At the hybrid DFT (HSE06) level, substitutional oxygen in cubic diamond (carbon) shows a distance from the O atom to its nearest neighbour, C (charge +2) of 1.63 Å, a displacement of the O atom from the lattice site (charge +2) of 0.02 Å, a distance from the O atom to its nearest neighbour, C (charge +1) of 1.53 Å, a displacement of the O atom from the lattice site (charge +1) of 0.26 Å, a distance from the O atom to its nearest neighbour, C (charge 0) of 1.42 Å and a displacement of the O atom from the lattice site (charge 0) of 0.33 Å.